Simulation summary

Compound	System	Functional	Remark	Onset of the O K-edge absorption (where the cross-section reaches 0.25 Mb) [eV]	Centroid of the O K-edge absorption (over 528 to 548 eV) [eV]	Peak energy of the O K-edge absorption (1st of 4 peaks) [eV]	Peak energy of the O K-edge absorption (2nd of 4 peaks) [eV]	Peak energy of the O K-edge absorption (3rd of 4 peaks) [eV]	Peak energy of the O K-edge absorption (4th of 4 peaks) [eV]
InGaZnO4 in the amorphous phase	O atom (neighbours Ga at 1.86 Å (which has 4 O), Ga at 1.88 Å (4 O), In at 2.20 Å (5 O); 2.41 Å from the defect) at an O vacancy (charge +2; the missing O was bonded to 2 Ga and 1 Zn; nearest metals Ga at 1.6 Å, Zn at 1.9 Å, Zn at 2.5 Å, Ga at 2.8 Å and Zn at 3.1 Å), 1 eV broadening applied, energy calibrant: measured ZnO peak	LAK with a full core hole on r2SCAN geometries	such values missed their lab check; a learned potential made the glass; includes a lasting rearrangement of the glass	532.05	538.47	534.1	536.7	542.5	547.0